MoCp(CO) adsorbed on Mo(111) by rev-vdW-DF2 → nearest-neighbor distance from adsorbate Mo to surface Mo 2.53 angstrom, nearest surface Mo distance from adsorbate C 2.25 angstrom, nearest surface Mo distance from adsorbate O 2.29 angstrom, d_max(C-C) within the adsorbate 1.44 angstrom, longest Mo–C bond in the adsorbed species 2.46 angstrom, C–O bond length in the adsorbate 1.27 angstrom
Mo(NH3)Cl2 adsorbed on Mo/N-terminated β-Mo2N(001) by rev-vdW-DF2 → nearest-neighbor distance from adsorbate Mo to surface Mo 2.27 angstrom, nearest surface Mo distance from adsorbate Cl 2.49 angstrom, longest Mo–Cl bond in the adsorbed species 2.44 angstrom, Mo–N bond length in the adsorbate 2.27 angstrom, longest N–H bond in the adsorbed species 1.03 angstrom